1. gaseous PtCl3⁺, singlet, cation of: platinum trichloride: r2SCAN-D4//ωB97X-D3(BJ) triplet energy relative to the singlet (without ZPE) 0.05 eV
2. a free-standing (0001) film of 8 cation layers cut from α (corundum, R-3c) Al2O3, indexed on a 4.8 × 4.8 × 13.0 Å cell, with 1 × (O replaced by 2 Cl) on each face per 20 Å² cell: r2SCAN+rVV10 (remark: not checked against measurements) average net cation charge from Bader analysis in cation layer 1 from the surface, mean of both surfaces 2.48 e, average net cation charge from Bader analysis in cation layer 2 from the surface, mean of both surfaces 2.51 e, average net cation charge from Bader analysis in cation layer 3 from the surface, mean of both surfaces 2.52 e, average net cation charge from Bader analysis in cation layer 4 from the surface, mean of both surfaces 2.52 e
3. otherwise H-covered Si(110), band of the Si-H stretch of SiH bonded to three Si (2 modes per cell) at the reacting site after the step Cl* + H* → HCl(g) (at two bonded surface atoms (Si-Cl and Ge-H)), 1.3 nm² cell: rev-vdW-DF2 (remark: the product may have lower forms) average length of the stretching bonds 1.509 Å
4. α-quartz SiO2 (P3221), Sc on Si's site, net spin 1 μB at charge 0 and 0 μB at charge -1: hybrid DFT (HSE06) (remark: such values missed their lab check) emission linewidth at 0 K for electron capture by the 0 charge state 0.69 eV
5. dissociation of adsorbed CH3NH2 into CH3NH* and H* on Si-terminated Mo3Si(110): r2SCAN+rVV10//rev-vdW-DF2 (remark: not checked against measurements) reaction energy relative to isolated adsorbed species, without coadsorbate interactions 0.14 eV
6. clean Ru(0001) surface, reaction HfCp(NMe2)3 → C11H22HfN3* + H* (by C-H scission; HfCp(NMe2)3 = (cyclopentadienyl)tris(dimethylamido)hafnium) at a full inhibitor layer of HCOOH (bound by HCOOH → CHO2* + ½ H2; 7.6 per nm²), 1.57 nm² slab cell, gas phase at 10 Pa: transition-state theory on rev-vdW-DF2//r2SCAN+rVV10 (remark: not checked against measurements; an unconfirmed saddle; the inhibitors move aside, over an unknown barrier; with estimated vibrations) Arrhenius activation energy at 250 °C, relative to the adsorbed state 1.00 eV, log k (base 10, k in s⁻¹) for the surface reaction from the adsorbed state at 250 °C -1.3, log10 of the reactive sticking probability at 250 °C -12.9
7. parallel bilayer of boron phosphide on MoS2 in AbA Bc stacking, bottom-up stacking notation, uppercase anions, strained into a commensurate 1×1 cell: rev-vdW-DF2 (remark: not checked against measurements) VBM energy with the top-side vacuum level set to zero -5.297 eV, E_CBM w.r.t. the vacuum above the top surface -4.470 eV
8. organosilicate glass (SiCOH) with 25% of the bridging O atoms replaced by CH2 (Si32C16O48H32 supercell), one H2O molecule, saddle-point configuration at the bottleneck of a single glass model, ring made of 9 Si, 3 C and 6 O, centered 0.74 Å from the nearest atom of the undeformed glass, closest gas–glass pair H–H at 1.85 Å: r2SCAN+rVV10 (remark: the glass is a bond-switching model) harmonic vibrational frequency of the guest's 7th highest mode with the glass atoms frozen 190 cm⁻¹, harmonic vibrational frequency of the guest's 8th highest mode with the glass atoms frozen 150 cm⁻¹
9. bare Mo(110), C atom (bonded to H and 2 N, and to 2 Mo of the surface) of intact adsorbed 1,2,4-triazole, coverage 0.89 per nm²: r2SCAN ΔSCF on r2SCAN+rVV10 geometries (remark: not checked against measurements) core-level C 1s binding-energy shift (relative to C bonded to H and 2 N in gaseous triazole, 1.32 and 1.34 Å from its heavy neighbours, after adding the adsorbate-free surface's work function) -2.32 eV, initial-state part of the C 1s shift (relative to C bonded to H and 2 N in gaseous triazole, 1.32 and 1.34 Å from its heavy neighbours, after adding the adsorbate-free surface's work function) 1.17 eV, final-state (screening) part of the C 1s shift (relative to C bonded to H and 2 N in gaseous triazole, 1.32 and 1.34 Å from its heavy neighbours, after adding the adsorbate-free surface's work function) -3.49 eV
10. Hf (P63/mmc), interstitial Ru (Ru_i): optB86b-vdW on r2SCAN geometries (remark: not checked against measurements) impurity formation energy of Ru with μ_Ru = E_bulk(Ru) 1.61 eV
11. O vacancy in amorphous In–Zn–O with a cation ratio In:Zn of 5:1, sample average: HISS + transition-state theory with r2SCAN prefactors (remark: a learned potential made the glass; not checked against measurements) log D (base 10, D in cm²/s) at 100 °C with E_F pinned at the CBM and trapping in the 0 charge state -18.9, log D (base 10, D in cm²/s) at 200 °C with E_F pinned at the CBM and trapping in the 0 charge state -15.0, log D (base 10, D in cm²/s) at 300 °C with E_F pinned at the CBM and trapping in the 0 charge state -12.5, log D (base 10, D in cm²/s) at 400 °C with E_F pinned at the CBM and trapping in the 0 charge state -10.8
12. rhombohedral YOF (R-3m), interstitial Ti (Ti_i): DD-RSH-CAM nearest-neighbour distance d_NN of Ti (neighbour: O), charge +4 1.80 Å, nearest-neighbour distance d_NN of Ti (neighbour: O), charge +3 2.00 Å, nearest-neighbour distance d_NN of Ti (neighbour: O), charge +2 2.17 Å, nearest-neighbour distance d_NN of Ti (neighbour: F), charge +1 2.22 Å, nearest-neighbour distance d_NN of Ti (neighbour: O), charge 0 2.29 Å
13. Zr_ad on free-standing ML 2H-MoS2: r2SCAN+rVV10 (remark: a further charge may be stable) lowest-energy charge state for a mid-gap Fermi level 1 e
14. bixbyite In2O3 (Ia-3), defect pair of an O vacancy defect and substitutional C on the O site (Vac_O–C_O), charge 0, atom: O with 4 In at 2.14 to 2.28 Å, 2.6 Å from the defect: HSE06 ΔSCF on r2SCAN geometries (remark: such values missed their lab check) O 1s core-level shift (CLS) referenced to the ideal bulk crystal 0.55 eV
15. atomic O adsorbed on bare Ni(100), coverage 1.04 per nm²: r2SCAN+rVV10 deformation energy of the surface 0.09 eV, ΔE_int of the deformed adsorbate and slab -6.01 eV, nonlocal dispersion contribution to the adsorption energy -0.11 eV, zero-point vibrational energy difference upon adsorption 0.06 eV, highest harmonic ν̃ of the adsorbate 435 cm⁻¹
16. F interstitial in amorphous InGaZnO4 (cooling rate 270 K/ps), site where it relaxes to a fluoride ion in the -1 charge state, F coordinated to Zn (2.04 Å) and In (2.15 Å), Fermi level at the CBM, relative to ½F2: HISS (remark: a learned potential made the glass; not checked against measurements; one site in one model) formation energy in charge state -1 -4.18 eV